Calculated properties

O dangling bond (backed by one Ge) near the interface of GeO2 on Ge(001), 5.0 Å into the amorphous GeO2 from interface 2, total charge 0, reaction: O-H + H′2 → O-H′ + HH′ / r²SCAN (remark: one path at one site in one model; not checked against measurements) / forward energy barrier 2.78 eV / reverse barrier 2.78 eV / reaction energy (negative = exothermic) 0.00 eV
an O vacancy near the interface of amorphous HfO2 on amorphous InGa3Zn2O8, 6.3 Å into the amorphous InGa3Zn2O8 from interface 1, total charge +1, reaction: H in the O vacancy → the vacancy + H on a nearby anion / HSE06 (remark: one path at one site in one model; not checked against measurements) / forward energy barrier 1.13 eV
an O vacancy near the interface of SiO2 on Si(001) (model 2), 5.0 Å into the amorphous SiO2 from interface 1, total charge +1, reaction: Si-H-Si → Si-Si + H on a nearby anion / HSE06 (remark: one path at one site in one model; not checked against measurements) / forward energy barrier 2.42 eV
regular network Zn-O bond near the interface of a-InGa3Zn2O8 with an a-Al2O3 overlayer, 0.5 Å into the amorphous InGa3Zn2O8 from interface 2, total charge 0, reaction: Zn-O + H2 → Zn-H + H-O / HSE06 (remark: one path at one site in one model; the H2 is bound to the site; the start is hardly a minimum; not checked against measurements) / forward energy barrier 0.01 eV / reaction energy (negative = exothermic) -0.25 eV